Simulation summary

Task: estimate the Boltzmann equation in r2SCAN+rVV10 result for ordered In0.2Ga0.8As (Imm2).
Answer: coherence fraction κC/(κP + κC) at 300 K from r2SCAN BTE calculations 1.25 %, κL anisotropy (max/min) at 300 K from the r²SCAN phonon BTE 1.40, lowest directional κL at 300 K (r2SCAN, phonon BTE) 17.49 W/(m·K), r2SCAN BTE mode-averaged phonon linewidth normalized by frequency at 300 K 0.64 % and average lattice thermal conductivity at 300 K (r2SCAN+rVV10) 20.8 W/(m·K)

Q: What does Boltzmann equation in r2SCAN give for La2Sn2O7 pyrochlore?
A: The coherence fraction κC/(κP + κC) at 300 K from r2SCAN BTE calculations is 5.86 %, the κL anisotropy (max/min) at 300 K from the r²SCAN phonon BTE is 1.00, the lowest directional κL at 300 K (r2SCAN, phonon BTE) is 7.23 W/(m·K), the mean relative phonon linewidth at 300 K (r2SCAN) is 2.1 % and the orientation-averaged phonon thermal conductivity at 300 K from r²SCAN Boltzmann transport calculations is 7.23 W/(m·K).

Task: estimate the Boltzmann equation in r2SCAN result for ordered HgSn0.5Si0.5P2 (I-4).
Answer: coherence fraction κC/(κP + κC) at 300 K from r2SCAN BTE calculations 2.84 %, κL anisotropy (max/min) at 300 K from the r²SCAN phonon BTE 1.22, lowest directional κL at 300 K (r2SCAN, phonon BTE) 1.74 W/(m·K), r2SCAN BTE mode-averaged phonon linewidth normalized by frequency at 300 K 1.41 % and lattice thermal conductivity (κxx + κyy + κzz)/3 at 300 K in r2SCAN 1.99 W/(m·K)

Q: What does Boltzmann equation in r2SCAN give for palladium sulfide (PdS) (P42/mmc)?
A: The coherence fraction κC/(κP + κC) at 300 K from r2SCAN BTE calculations is 0.20 % and the r2SCAN BTE mode-averaged phonon linewidth normalized by frequency at 300 K is 0.37 %.